Simulation summary

- wurtzite AlN alloyed with Lu at 8.33% of the cation sites, Al44Lu4N48 SQS (one configuration), (0001) film strained biaxially by -2%, homogeneous +P to -P or reverse switching through the layered hexagonal structure: r2SCAN+rVV10 average anion displacement relative to the cations 1.242 Å, effective charge of an anion over its travel -2.93 e
- polar orthorhombic (Pca21) ZrO2 with Sc on 6.25% of the cation sites and compensating vacancies on 1.56% of the O sites, (001) film at -2% biaxial strain, one quasi-random Zr30Sc2O63 cell, uniform polarization reversal with oxygen crossing the cation planes, through Pbcm: r2SCAN+rVV10 average anion displacement relative to the cations 0.698 Å, effective charge of an anion over its travel -1.95 e
- wurtzite Al0.75Sc0.25N alloyed with La at 16.7% of the cation sites, Al28Sc12La8N48 SQS (one configuration), (0001) film strained biaxially by -3%, homogeneous +P to -P or reverse switching through the layered hexagonal structure: r2SCAN+rVV10 average anion displacement relative to the cations 1.287 Å, effective charge of an anion over its travel -2.88 e
- Ce-doped polar orthorhombic Hf0.5Zr0.5O2 (Pca2₁) with Ce on 6.25% of cation sites, (111) thin film, in-plane biaxial strain 0%, one Hf15Zr15Ce2O64 quasirandom supercell, homogeneous ferroelectric switching along the Pbcm path in which O²⁻ penetrates the cation planes: r2SCAN+rVV10 average anion displacement relative to the cations 0.713 Å, effective charge of an anion over its travel -2.04 e